Simulation summary

orthorhombic Al₅Ni₃Ru₂ (Cmmm); GAM (remark: doubtful: it includes the strain energy of another functional's geometry); heat of formation -0.67 eV atom⁻¹
tetragonal AgCuBeCl₄ (I-4); PET-OMAD-S (machine-learned potential); polycrystalline transverse sound velocity 1.433 km/s; θ_D from the mean sound velocity 171.8 K
tetragonal Ni₂PdS₄ (I4₁/amd), Mn substitutional on Ni (Mn(Ni)), substituted fraction x = 1/8; MACE-MPA-0 (machine-learned potential); substitution energy E_sub -0.77 eV
tetragonal PtRh (I4₁/amd); DFT (PBEsol); mean density of states in a window of roughly ±0.2 eV centred on E_F 1.682 states/eV per atom; average electron speed at the Fermi level 3.854 10⁵ m/s